Simulation summary

Compound & Space group & System & Functional & K$_{0}$ [GPa] \\
\hline
Pb$_{2}$PdF$_{6}$ & Cmce & - & r²SCAN+rVV10 & 79 \\
TlNbF6 & R-3 & - & r²SCAN+rVV10 & 26 \\
PbAl$_{2}$GeO$_{6}$ & R$\bar{3}$ & - & r²SCAN+rVV10 & 64 \\
Pr2MgGe2 & P4/mbm & - & DFT (PBE) & 64 \\
VMoC$_{2}$ & P6$_{3}$/mmc & - & DFT (PBE) & 319 \\
BaFe$_{4}$S$_{5}$ & Imma & - & r²SCAN+rVV10 & 36 \\
cubic Rb$_{2}$SnI$_{6}$ & - & - & r²SCAN+rVV10 & 14 \\
GdTaO4 & P2/c & - & DFT (r2SCAN) & 159 \\
Pd$_{2}$Tl & Pnma & - & DFT (r2SCAN) & 129 \\
CsCd$_{4}$Bi$_{3}$ & P4/mmm & spin-paired calculation & DFT (r2SCAN) & 22 \\
Ni$_{5}$Ga$_{6}$ & P4/mmm & - & DFT (r2SCAN) & 158 \\
ThIr3Si2 & Imma & - & DFT (r2SCAN) & 227 \\
spinel Li$_{2}$MoO$_{4}$ & - & - & DFT (r2SCAN) & 73 \\
PdSn$_{2}$ & I4$_{1}$/acd & - & DFT (r2SCAN) & 92 \\
KCdBi$_{2}$ & I4/mmm & - & DFT (r2SCAN) & 22 \\
RhPd$_{4}$Zn$_{5}$ & P4/mmm & - & DFT (r2SCAN) & 168 \\